First-principles data

compound  space group  method  remark  energy of formation [eV per atom]
Ca2CdCuGa6  C222, orthorhombic  HSE06  -  -0.37
Z-phase TaCrN  P4/nmm, tetragonal  PBEsol  -  -0.90
CaAgAsO4  I-4, tetragonal  RPA@r2SCAN  doubtful: it includes the strain energy of another functional's geometry  -1.80
ordered In0.4Al0.6As0.6P0.4  R3m, rhombohedral  PET-OMat-S (machine-learned potential)  -  -0.39
Al3B2Sb5  R3m  PBEsol  -  0.27
ordered Na0.5Li1.5SrTe2  Cm, monoclinic  r²SCAN  -  -1.50
Mg3HfZr2N6  C2/m, monoclinic  r²SCAN  -  -1.62
TiIrZnAl  F-43m, cubic  PBEsol  -  -0.66